Relaxed structures from a DFT study of a Si vacancy near the interface of SiO2 on Si(111)

They can include metastable forms and reference structures, such as a clean host or a free molecule. Learned potentials proposed many of the starting structures, and made any amorphous part.

A periodic cell (H12O170Si363, charge -1, net moment 1 μB), relaxed in HSE06:
545
Lattice="11.5491 13.3358 0 -11.5491 13.3358 0 -0.2515 0.7446 30.4363" pbc="T T T"
Si -2.01 3.619 0.561
Si -2.008 16.952 0.567
Si -0.112 0.282 0.702
Si 0.024 6.902 0.739
Si 3.753 6.932 0.743
Si -5.954 10.335 0.689
Si -1.968 10.258 0.679
Si 1.847 10.276 0.741
Si 5.598 10.334 0.701
Si -3.948 13.542 0.659
Si 7.602 13.545 0.658
Si -0.111 13.617 0.7
Si 0.023 20.235 0.739
Si 3.753 20.264 0.737
Si -1.97 23.594 0.686
Si 1.843 23.612 0.737
Si 1.95 3.456 0.751
Si -7.777 13.73 0.795
Si 3.773 13.729 0.795
Si 1.954 16.79 0.753
Si -5.878 16.935 0.837
Si 5.671 16.933 0.837
Si -3.934 6.852 0.854
Si -3.933 20.19 0.86
Si -3.966 9.166 1.348
Si -0.093 2.507 1.448
Si 7.584 9.168 1.365
Si -9.704 12.521 1.449
Si -3.904 15.8 1.408
Si -0.09 15.84 1.448
Si 7.646 15.801 1.41
Si 1.894 5.723 1.494
Si -1.94 5.802 1.489
Si -7.802 9.15 1.523
Si -0.062 9.137 1.503
Si 3.749 9.151 1.534
Si -5.883 12.523 1.508
Si -2.012 12.472 1.475
Si 1.847 12.521 1.451
Si 5.669 12.525 1.513
Si 9.536 12.475 1.479
Si -1.94 19.136 1.492
Si 1.894 19.056 1.49
Si -0.064 22.471 1.501
Si -5.889 19.154 1.592
Si 5.659 19.152 1.589
Si -7.735 15.841 1.761
Si 3.817 15.838 1.767
Si -3.94 9.15 3.748
Si -0.086 2.495 3.826
Si -1.967 5.799 3.845
Si 7.611 9.155 3.766
Si -9.711 12.497 3.821
Si -2.008 12.475 3.83
Si 1.842 12.496 3.823
Si 9.539 12.479 3.835
Si -3.909 15.803 3.793
Si -0.082 15.825 3.823
Si 7.64 15.806 3.797
Si -1.967 19.131 3.848
Si -0.08 22.472 3.85
Si 1.87 5.774 3.86
Si -7.783 9.145 3.868
Si -0.076 9.139 3.852
Si 3.771 9.148 3.878
Si -5.869 12.492 3.859
Si 5.684 12.496 3.867
Si 1.866 19.106 3.854
Si -5.867 19.153 3.923
Si 5.678 19.152 3.919
Si -7.77 15.825 4.046
Si 3.784 15.82 4.054
Si -3.912 4.696 4.607
Si -2.019 8.039 4.599
Si 1.849 8.013 4.628
Si -5.842 8.054 4.633
Si 5.71 8.054 4.645
Si -7.797 11.377 4.634
Si -3.936 11.353 4.589
Si -0.077 11.372 4.617
Si 3.757 11.381 4.644
Si 7.615 11.362 4.611
Si -1.997 14.7 4.611
Si 9.55 14.704 4.619
Si -3.91 18.026 4.61
Si 1.844 21.345 4.619
Si -2.019 21.37 4.604
Si -0.08 24.706 4.613
Si -0.062 4.696 4.658
Si 3.777 4.718 4.74
Si -9.733 14.699 4.666
Si -5.819 14.701 4.663
Si 1.82 14.696 4.671
Si 5.738 14.7 4.683
Si -0.062 18.024 4.656
Si 3.772 18.052 4.737
Si -3.933 11.345 6.944
Si -3.915 4.706 6.967
Si -0.067 4.707 7.008
Si -5.845 8.046 6.988
Si -2.01 8.043 6.972
Si 1.856 8.024 6.984
Si 5.712 8.045 7.001
Si -7.794 11.37 6.993
Si -0.083 11.374 6.976
Si 3.764 11.375 7.003
Si 7.622 11.358 6.973
Si -9.729 14.696 7.021
Si -5.842 14.692 6.998
Si -2.004 14.695 6.968
Si 1.822 14.692 7.025
Si 5.718 14.696 7.026
Si 9.543 14.704 6.98
Si -3.909 18.029 6.97
Si -0.07 18.025 7.005
Si -2.01 21.365 6.975
Si 1.844 21.353 6.973
Si -0.087 24.703 6.971
Si 3.784 4.705 7.067
Si 3.77 18.041 7.063
Si -3.929 13.56 7.717
Si -0.103 0.242 7.79
Si -1.999 3.594 7.761
Si 1.846 3.589 7.8
Si -3.926 6.928 7.774
Si -0.076 6.94 7.772
Si 3.787 6.934 7.797
Si 1.834 10.25 7.763
Si -5.858 10.265 7.767
Si -2.005 10.266 7.765
Si 5.698 10.267 7.781
Si -7.784 13.594 7.782
Si -0.101 13.583 7.8
Si 3.77 13.598 7.796
Si 7.635 13.574 7.779
Si -5.817 16.913 7.777
Si -1.997 16.912 7.768
Si 1.84 16.915 7.811
Si 5.721 16.93 7.773
Si -3.924 20.249 7.783
Si -0.079 20.254 7.768
Si 3.777 20.271 7.781
Si -2.003 23.587 7.77
Si 1.827 23.577 7.752
Si -3.95 13.553 10.044
Si -1.999 3.603 10.11
Si 1.849 3.595 10.145
Si -3.928 6.936 10.139
Si 3.796 6.916 10.145
Si -0.065 6.954 10.134
Si -5.863 10.263 10.123
Si -2.012 10.283 10.132
Si 1.824 10.25 10.118
Si 5.7 10.261 10.138
Si -7.791 13.59 10.146
Si 7.62 13.574 10.129
Si 11.438 13.576 10.146
Si -5.803 16.895 10.124
Si -1.998 16.893 10.118
Si 5.725 16.929 10.117
Si -3.919 20.24 10.149
Si -0.072 20.245 10.128
Si 3.773 20.257 10.125
Si -2.003 23.588 10.136
Si 1.815 23.565 10.106
Si -0.125 13.59 10.157
Si 3.762 13.599 10.162
Si 1.829 16.909 10.162
Si -0.089 2.479 10.889
Si -1.984 5.835 10.889
Si 1.86 5.824 10.92
Si 3.763 9.148 10.885
Si -3.925 9.171 10.911
Si -9.728 12.448 10.88
Si -5.861 12.476 10.92
Si -2.071 12.504 10.947
Si 1.815 12.469 10.896
Si 5.694 12.479 10.938
Si -3.891 15.727 10.897
Si -7.75 15.839 10.889
Si 3.795 15.848 10.903
Si 7.645 15.8 10.89
Si -5.838 19.1 10.93
Si -1.986 19.121 10.902
Si 1.86 19.137 10.922
Si 5.694 19.144 10.914
Si -3.921 22.477 10.919
Si -0.099 22.456 10.946
Si 3.754 22.481 10.876
Si -0.106 9.172 10.955
Si 9.517 12.467 10.96
Si -0.102 15.802 10.972
Si -0.064 2.488 13.229
Si -1.951 5.864 13.234
Si 3.78 9.116 13.221
Si -9.759 12.428 13.223
Si 1.789 12.476 13.242
Si -3.625 15.324 13.213
Si 7.67 15.805 13.236
Si -7.696 15.868 13.231
Si 3.818 15.888 13.248
Si 3.74 22.471 13.214
Si 1.877 5.862 13.277
Si -3.907 9.221 13.269
Si -0.17 9.305 13.328
Si -5.924 12.458 13.289
Si 5.677 12.483 13.301
Si 9.48 12.475 13.331
Si -2.31 12.905 13.28
Si -0.162 15.764 13.332
Si -5.748 18.968 13.285
Si -1.96 19.08 13.251
Si 1.878 19.13 13.281
Si 5.703 19.153 13.272
Si -0.121 22.431 13.323
Si -3.917 22.468 13.278
Si -9.64 14.694 13.832
Si -3.868 4.713 13.927
Si 5.723 7.938 13.926
Si -5.845 8.075 13.938
Si 1.875 14.733 13.862
Si -3.738 17.706 13.933
Si -0.041 4.714 14.015
Si 1.816 8.115 14.037
Si -7.838 11.332 14.017
Si 3.737 11.34 14.017
Si -0.299 11.647 14.046
Si -5.778 14.693 14.001
Si 5.721 14.741 14.023
Si -0.03 17.995 14.045
Si -2.039 8.062 14.123
Si 9.582 14.719 14.108
Si -2.054 21.287 14.128
Si 1.855 21.348 14.051
Si -0.153 24.681 14.062
Si 7.564 11.335 14.17
Si -3.993 11.43 14.16
Si -7.763 18.063 14.172
Si 3.79 18.077 14.184
Si -9.605 14.678 16.113
Si 1.93 14.68 16.145
Si 5.705 8.018 16.235
Si -3.803 17.919 16.243
Si 7.7 18.007 16.239
Si -5.848 8.066 16.252
Si -5.79 14.728 16.346
Si -1.879 14.803 16.32
Si -0.011 4.721 16.361
Si 1.876 8.062 16.388
Si -7.819 11.345 16.362
Si 3.73 11.346 16.361
Si -0.208 11.446 16.399
Si 5.722 14.752 16.365
Si -0.024 18.034 16.388
Si 1.877 21.37 16.404
Si -0.184 24.691 16.419
Si -2.072 7.981 16.518
Si 9.613 14.745 16.499
Si -2.071 21.261 16.521
Si 7.543 11.329 16.584
Si -4 11.391 16.578
Si -7.76 18.064 16.615
Si 3.78 18.082 16.625
Si -11.47 13.621 17.046
Si -7.722 13.587 17.007
Si 3.808 13.587 17.029
Si 1.827 3.453 17.134
Si -4.091 6.809 17.139
Si -0.04 6.944 17.148
Si 1.73 10.308 17.054
Si -3.828 13.711 17.127
Si 0.031 13.69 17.087
Si -5.729 16.958 17.141
Si 5.809 16.99 17.145
Si -4.09 20.08 17.105
Si 1.763 23.609 17.087
Si -1.924 3.686 17.221
Si 5.56 10.144 17.232
Si 7.618 13.641 17.156
Si 1.829 16.794 17.158
Si -0.034 20.251 17.175
Si 3.856 7.053 17.279
Si -5.975 10.186 17.255
Si -2.067 10.211 17.28
Si -1.899 16.945 17.278
Si 3.866 20.404 17.291
Si -2.072 23.488 17.292
H -7.785 13.618 18.487
H 3.777 13.599 18.509
O -10.996 13.793 18.628
O 1.53 2.994 18.712
O -4.63 6.484 18.691
O 1.575 10.342 18.687
O 0.563 13.822 18.663
O 1.561 16.355 18.746
O -4.633 19.761 18.656
O 1.634 23.644 18.719
O 5.272 9.84 18.85
O 7.436 13.849 18.783
O -4.048 13.903 18.759
O -5.422 17.189 18.759
O 6.151 17.229 18.753
O -1.812 3.919 18.86
O 4.142 7.447 18.884
O -6.289 9.873 18.87
O -2.018 10.004 18.931
O -1.77 17.247 18.912
O 4.152 20.803 18.894
O -2.03 23.29 18.942
Si 0.178 6.839 19.475
Si -10.343 14.968 19.528
Si 0.175 20.162 19.504
Si 1.219 14.994 19.557
Si -4.981 18.49 19.625
Si 6.572 18.528 19.633
H 1.228 5.864 19.849
Si 4.543 8.738 19.815
Si -6.993 8.751 19.833
H 1.218 19.18 19.878
O -1.273 6.278 20.03
O 0.61 8.3 20.089
Si 1.604 9.59 20.105
O -3.563 11.725 20.111
O 7.981 11.684 20.118
Si -3.491 13.333 20.14
O -1.28 19.621 20.067
O 0.624 21.62 20.117
Si 1.626 22.902 20.142
Si -2.016 4.834 20.191
Si 8.034 13.29 20.155
Si -2.015 18.168 20.222
O 9.544 13.803 20.337
O -9 14.437 20.253
O 2.565 14.453 20.275
O -3.607 4.931 20.445
O 3.141 9.233 20.445
Si -2.642 10.426 20.358
O -1.982 13.822 20.38
O -3.614 18.249 20.446
Si -2.651 23.717 20.369
O 3.16 22.551 20.504
O 0.141 1.901 20.708
O -6.223 18.713 20.659
O 5.327 18.726 20.665
O 0.167 15.268 20.75
O -3.55 9.278 21.036
O -6 8.51 21.116
O 5.517 8.511 21.116
O -3.57 22.583 21.052
O 1.13 10.659 21.209
O 1.13 23.986 21.223
O -1.479 10.743 21.412
O 7.206 13.831 21.396
O -4.349 13.873 21.364
Si 10.649 14.232 21.424
O -1.483 24.039 21.416
O -1.415 4.161 21.511
Si -0.873 14.252 21.454
O -6.787 14.746 21.549
O 4.777 14.747 21.568
O -1.433 17.52 21.565
Si -8.383 14.811 21.688
Si 3.18 14.816 21.71
O -0.158 26.231 21.932
Si -4.819 9.171 22.031
Si 6.701 9.16 22.039
Si -0.102 11.303 22.007
O -0.123 12.914 21.951
Si -0.114 24.62 22.009
O -8.841 16.304 22.123
O 2.726 16.307 22.158
Si -6.351 18.844 22.265
Si 5.205 18.851 22.273
Si -5.509 14.235 22.376
Si 6.045 14.226 22.4
O 1.406 6.839 22.583
O -5.234 10.622 22.611
O 6.301 10.62 22.614
O 10.033 15.118 22.638
O 1.41 20.127 22.59
O -4.897 6.09 22.677
O -1.481 15.129 22.681
O -4.906 19.419 22.677
O 3.953 6.442 22.753
O -8.907 13.787 22.837
O 3.96 19.78 22.766
Si -1.117 3.349 22.858
H 0.631 7.266 22.949
O 2.661 13.788 22.858
Si -1.102 16.7 22.895
H 0.602 20.491 22.951
O -6.43 17.441 23.064
O 5.138 17.441 23.061
O 0.421 3.452 23.242
O -5.942 12.984 23.268
O 5.603 12.982 23.298
O 0.438 16.835 23.267
O -4.414 8.402 23.421
O -4.95 15.348 23.388
O 6.616 15.345 23.398
O -4.453 21.732 23.433
Si 1.984 3.4 23.511
O 0.023 10.833 23.536
Si 1.999 16.741 23.543
O 0.009 24.174 23.544
Si 2.564 6.351 23.603
Si 2.574 19.675 23.62
Si -5.5 11.576 23.877
Si 6.044 11.567 23.89
Si -4.505 6.898 24
Si -4.523 20.224 24.006
O -1.867 4.008 24.112
O 2.45 4.817 24.06
Si -5.561 16.618 24.143
Si 5.998 16.618 24.145
O 2.492 18.146 24.104
O -1.851 17.34 24.161
Si 2.271 14.048 24.413
Si -9.283 14.052 24.396
O -3.113 6.328 24.629
O -9.209 15.641 24.644
O -3.126 19.662 24.634
O -10.799 13.607 24.671
O 0.756 13.595 24.679
O 2.332 15.635 24.672
O -6.729 11.074 24.79
O 4.819 11.063 24.805
O -4.333 17.404 24.805
O 7.22 17.407 24.813
O 7.333 11.743 24.869
O -4.217 11.757 24.863
H -1.691 13.107 24.886
H 9.857 13.108 24.887
O 2.299 24.222 24.947
O 2.377 7.15 25.011
Si 0.72 10.582 24.955
O 2.299 10.884 24.959
O 2.373 20.495 25.013
Si 0.719 23.923 24.958
Si -2.901 4.762 25.061
Si -2.911 18.099 25.076
O -5.745 19.964 25.059
O 5.819 19.982 25.052
O 0.587 9.021 25.294
O -8.246 13.258 25.344
O 0.582 22.365 25.303
O 3.306 13.254 25.364
O -6.532 16.202 25.364
O 5.021 16.201 25.361
Si -8.004 11.676 25.574
Si 3.545 11.67 25.59
Si -0.437 13.063 25.633
Si -0.436 26.406 25.631
O 0 11.543 26.034
O 0.009 24.891 26.038
Si 1.473 7.936 26.093
Si 1.468 21.277 26.096
Si -4.015 11.977 26.456
Si 7.534 11.976 26.461
O -2.448 4.646 26.61
O -2.475 17.989 26.63
Si -5.816 19.611 26.642
Si 5.738 19.618 26.632
O 7.509 13.542 26.848
O -2.617 11.298 26.91
O 8.935 11.304 26.916
O -4.037 13.54 26.851
Si -6.464 16.596 26.929
Si 5.086 16.6 26.925
O 0.346 7.135 26.963
O -0.576 13.961 26.956
O 10.971 13.968 26.954
O -5.758 18.05 27.037
O 5.786 18.057 27.027
O 0.34 20.473 26.963
O -4.505 7.028 27.173
O 2.468 8.586 27.194
O -7.787 11.459 27.166
O 3.762 11.452 27.181
O -4.513 20.366 27.176
O 2.463 21.925 27.198
O 4.364 6.806 27.276
O -5.19 11.254 27.264
O 6.36 11.257 27.273
O 4.368 20.153 27.261
O -7.915 16.658 27.607
O 3.636 16.657 27.606
O -5.633 15.468 27.717
O 5.921 15.478 27.716
O -0.614 3.15 27.808
O -0.92 9.372 27.795
O -3.067 15.745 27.816
O 8.487 15.747 27.802
O -0.622 16.484 27.8
O -0.922 22.712 27.803
Si -2.127 3.708 27.892
O -9.98 15.116 27.934
O 1.568 15.12 27.933
Si -2.134 17.043 27.899
Si 3.758 8.084 28.03
O -6.672 9.239 28.032
O 4.883 9.232 28.032
Si -6.541 10.843 28.001
Si 5.012 10.837 28.01
Si -4.252 14.688 27.965
Si 7.3 14.694 27.961
Si -0.029 14.996 28.048
Si 3.758 21.422 28.026
Si -0.027 1.66 28.051
O -2.074 7.05 28.095
Si -0.638 7.788 28.079
Si -2.239 10.27 28.096
O -2.079 20.39 28.097
Si -0.643 21.126 28.081
Si -2.241 23.609 28.101
Si -3.57 7.624 28.305
O -3.475 9.234 28.261
Si -3.576 20.964 28.306
O -3.479 22.573 28.256
Si -8.859 15.976 28.711
Si 2.692 15.975 28.711
O -2.328 4.422 29.336
O -2.323 17.758 29.344
O -0.455 1.082 29.495
O 0.007 7.619 29.542
O 3.384 7.688 29.537
O -2.072 11.093 29.471
O 5.066 11.347 29.531
O -6.489 11.357 29.52
O -4.248 14.079 29.457
O 7.306 14.088 29.455
O -0.454 14.42 29.494
O 0.005 20.952 29.542
O 3.389 21.013 29.531
O -2.08 24.43 29.477
O 1.986 3.818 29.593
O -8.042 14.917 29.634
O 3.508 14.914 29.633
O 1.993 17.153 29.596
O -4.256 7.216 29.69
H 1.612 10.979 29.686
O -4.258 20.563 29.694
H 1.603 24.318 29.682
H -6.288 17.698 29.793
H 5.261 17.691 29.793
